Simulation summary

Q: What does RPBE-D3//r2SCAN+rVV10 give for NH₃ adsorbed on aminated monoclinic HfO₂(001), with 3.8 bridging NH₂ and 3.8 bridging OH per nm² (adsorbed as the whole molecule, 0.95 per square nanometre) (remark: not checked against measurements; the surface is metastable, as it has a lower form)?
A: The adsorption energy (negative if bound) is -0.76 eV.

Q: What does rev-vdW-DF2//r2SCAN+rVV10 give for H on F-saturated Si(100)-2×1 (one F per dimer atom) (0.85 adsorbates per nm²) (remark: not checked against measurements; a bond of the surface opens)?
A: The adsorption energy (negative if bound) is -1.51 eV and the energy of adsorption from half an isolated H₂ molecule is 0.92 eV.

Task: estimate the r2SCAN+rVV10 result for H2S adsorbed on GaN(10-10), with one F on each top Ga and one H on each top N (coverage 1.01 per nm², intact) (remark: not checked against measurements).
Answer: adsorption energy (negative if bound) -0.52 eV

Task: estimate the ωB97M-V//r2SCAN+rVV10 result for BuOH adsorbed on β-Si3N4(0001) with 6.0 NH2 and 6.0 NH per nm² (adsorbed as the whole molecule, 0.67 per square nanometre) (remark: not checked against measurements).
Answer: adsorption energy (negative if bound) -0.71 eV